{"compound": "amorphous Ga-Zn oxide (Ga:Zn = 1:2)", "system": "O atom (bonded to 1 Ga and 3 Zn at 1.85 to 2.13 Å), defect-free, quenched sample 5", "method": "LAK on r²SCAN geometries", "remark": "such values missed their lab check; a learned potential made the glass; the sign means little, as η is near 1", "¹⁷O quadrupole coupling C_Q (eQV_zz/h) [MHz]": -2.65}
{"compound": "free-standing porous graphene (ten atoms of two edge-sharing hexagons removed, all 8 rim atoms singly H-terminated) with one H2 molecule on it", "method": "transition-state theory on rev-vdW-DF2 on r²SCAN+rVV10 geometries", "remark": "not checked against measurements; rough, by a factor of ten or more; no tunnelling", "per-pore rate of crossing the membrane barrier as log₁₀(r/s⁻¹), from the free gas at 25 °C and 1 bar": 6.3, "per-pore rate of crossing the membrane barrier as log₁₀(r/s⁻¹), from the free gas at 400 °C and 1 bar": 7.2}
{"compound": "a-HfO2/a-InGaZnO4 stack", "system": "O vacancy (charge +2; 2.4 Å into the amorphous InGaZnO4 from the interface; nearest its centre are O at 2.1 Å, In at 2.2 Å and O at 2.4 Å) in a stack", "method": "PBEsol on HSE06 geometries", "remark": "atoms' shifts narrowly missed their lab check; one small model of the interface; includes a wider rearrangement of the stack; atoms move off their sites", "initial-state O 1s core-level shift (CLS) in binding energy due to the defect for a single atom at 3.1 Å from its centre (lower in value of 2 inequivalent sites there) [eV]": 0.17, "initial-state contribution to the defect-induced O 1s binding-energy shift ΔEB of an individual atom 3.1 Å from the defect center (algebraically higher of 2 distinct shifts at that distance) [eV]": 0.43, "defect-induced Zn 2p core-level binding-energy shift without final-state effects, for an individual atom 3.2 Å from the defect centre [eV]": -0.09, "defect-induced O 1s core-level binding-energy shift without final-state effects, for an individual atom 3.2 Å from the defect centre [eV]": 0.06, "initial-state O 1s core-level shift (CLS) in binding energy due to the defect for a single atom at 3.3 Å from its centre (lower in value of 2 inequivalent sites there) [eV]": -0.41, "initial-state contribution to the defect-induced O 1s binding-energy shift ΔEB of an individual atom 3.3 Å from the defect center (algebraically higher of 2 distinct shifts at that distance) [eV]": 1.14}
{"compound": "hexagonal GeO2", "system": "complex of an Y-for-Ge substitution and a P-for-Ge substitution (Y_Ge–P_Ge), defect charge of 0", "method": "r2SCAN", "Bader charge of one O atom 3.0 Å from the defect center [e]": -1.46, "Bader charge of one O atom 3.4 Å from the defect center [e]": -1.31, "Bader charge of one Ge atom 3.4 Å from the defect center [e]": 2.53, "Bader charge of one Ge atom 3.9 Å from the defect center [e]": 2.54, "Bader charge of one Ge atom 4.1 Å from the defect center [e]": 2.48, "Bader charge of one Ge atom 4.3 Å from the defect center [e]": 2.49}
{"compound": "SiH2I2* → SiH2I* + I* on Ni-precovered Ni/Si-terminated NiSi(111) (7.8 Ni/nm²)", "system": "periodic surface cell of 1.16 square nanometres", "method": "rev-vdW-DF2", "remark": "this method missed its lab check on clean surfaces' barriers; the surface itself rearranges; an adsorbate has partly split; an adsorbed state may be short-lived; it may split as it lands; the path may rise further; only an estimate, as no saddle converged; further bonds break past the saddle", "Ea from the adsorbed reactant [eV]": 0.02}
{"compound": "ML WSe2", "system": "one impact of a neutral 25 eV Ar atom, normally incident, impact parameters 1.12 Å (Se, at the top) and 1.16 Å (W, 1.7 Å below the top), 0 K, depth zero at the highest host atom, positive inward, negative outward", "method": "r²SCAN molecular dynamics", "remark": "one trajectory, not a mean", "projectile KE after 59.8 fs [eV]": 3.11, "projectile KE after 75 fs [eV]": 4.73, "projectile KE after 88.1 fs [eV]": 5.65, "projectile KE after 112.3 fs [eV]": 6.18, "projectile KE after 124.1 fs [eV]": 6.20}
{"compound": "post-reaction complex for the gas-phase silyl transfer Zn(C2H5)2 + Si2Cl6 → Zn(SiCl3)(C2H5) + SiCl3CH2CH3", "system": "total electron spin 0", "method": "r²SCAN-D4//ωB97X-D3(BJ)", "remark": "not checked against measurements", "relative enthalpy ΔH at 298 K (isolated reactants taken as zero) [kJ/mol]": -102.2}
{"compound": "amorphous oxide of In and Ga in the atomic ratio 1:2", "system": "O atom (neighbours Ga at 1.87 Å (which has 4 O), In at 2.08 Å (5 O), In at 2.11 Å (5 O)), pristine structure from quench run 8", "method": "r²SCAN ΔSCF", "remark": "not checked against measurements; a learned potential made the glass", "O 1s chemical shift in binding energy, referenced to the average of all O sites in the defect-free film [eV]": -0.16}
{"compound": "bare (0001) surface of hexagonal La2O3", "system": "ligand transfer O* + SOCl2 → O-SOCl* + Cl*, which hands Cl to a top La atom (originally bonded to 6 O), in-plane supercell area: 1.20 nm2", "method": "r²SCAN+rVV10", "remark": "not checked against measurements; a lower path may exist", "energy barrier from the adsorbed state [eV]": 0.03, "energy of the transition state relative to the isolated reactants [eV]": -0.96, "activation energy of the reverse reaction [eV]": 1.50, "max_(i<j) (Ej − Ei) along the reaction path [eV]": 0.03}
{"compound": "amorphous multicomponent oxide with In, Ga and Zn cations in a mole ratio of 1:3:2", "system": "O atom (bonded to 3 Ga; 2.80 Å from the defect) at an O vacancy (charge +2; the missing O was bonded to 2 Ga and 1 Zn; nearest metals Ga at 2.0 Å, Zn at 2.2 Å, Ga at 2.2 Å, Ga at 2.9 Å and Ga at 2.9 Å)", "method": "HSE06 on r²SCAN geometries", "remark": "such values missed their lab check; a learned potential made the glass", "¹⁷O quadrupole coupling C_Q (eQV_zz/h) [MHz]": 5.82}
{"compound": "Co(CH3N(CH2)CH2CH2N(CH3)CH3) adsorbed on Al/Co-terminated CoAl(110) precovered with 4.4 AlCl per nm²", "system": "periodic surface cell of 0.91 square nanometres", "method": "rev-vdW-DF2", "net atoms-in-molecules (AIM) charge of the adsorbate [e]": 0.32, "adsorption-induced work function change [eV]": -1.72, "highest harmonic vibrational frequency of the adsorbate [cm⁻¹]": 3069}
{"compound": "3C-SiC", "space_group": "F-43m", "system": "Be on Si's site, net spin 2 μB at charge 0 and 1 μB at charge -1", "method": "HSE06", "remark": "the spin is unsure; the carrier changes its orbital on the way; from an extrapolated curve; such barriers missed their lab check, and real ones can be far lower", "activation barrier for capture of an electron at charge 0, Marcus model [eV]": 1.14, "classical hole trapping barrier from configuration-coordinate potential energy curves, defect charge -1 before capture [eV]": 0.01, "ΔEb for h⁺ capture (Marcus), initial charge state -1 [eV]": 0.00}